## TiTaC2 [R-3m]
SevenNet-0 (machine-learned potential) results
volume: 11 Å^3/atom

## K2AgGaF6 [Fm-3m]
PBEsol results
D_calc: 3.986 g/cc
average nearest-neighbor distance: 2.171 angstrom
unit cell dimension a: 8.509 angstrom
avg. NN distance at the Ga site (6 neighbors): 1.903 angstrom

## Y2ScGaN4 [R-3m], ε_[1-100] = -1.5%, uniaxial
r2SCAN results
volume: 12 Å^3/atom

## Cs2NaGaF6 [Fm-3m]
PBEsol results
D_calc: 4.843 g/cc
average nearest-neighbor distance: 2.203 angstrom
unit cell dimension a: 8.653 angstrom
avg. NN distance at the Ga site (6 neighbors): 1.927 angstrom

## SrCaTi2O6 [Cmcm], +1% equibiaxial strain in (001)
PBE results
volume: 12 Å^3/atom

## Ti2NBr [P-6m2], -2% equibiaxial strain in (0001)
PBEsol results
volume: 13 Å^3/atom

## LiCrO2 [C2/m]
PBEsol results
D_calc: 4.455 g/cc
average nearest-neighbor distance: 2.002 angstrom
unit cell dimension a: 4.853 angstrom
unit-cell parameter b: 2.905 angstrom
unit cell dimension c: 5.078 angstrom
cell angle beta (conventional cell): 108.8 degrees

## AlNb2Mo3Co7 [R3m]
PBEsol results
D_calc: 9.328 g/cc
average nearest-neighbor distance: 2.442 angstrom
unit cell dimension a: 4.727 angstrom
unit cell dimension c: 25.20 angstrom
avg. NN distance at the Al site (16 neighbors): 2.761 angstrom

## TaWSSe3 [Pm], +3% uniaxial strain along [100]
PBE results
D(E) averaged from about 0.4 eV below to about 0.4 eV above E_F: 0.322 states/eV per atom

## KLiS2 [P63/mmc]
HSE06@PBE results
computed smallest direct gap: 2.932 eV

## Ga3AlN4 [P-43m]
RPBE results
remark: doubtful: it includes the strain energy of another functional's geometry
formation energy per atom: -0.5 eV atom⁻¹

## SiCO4 [P21]
PBEsol results
static ε_r: 6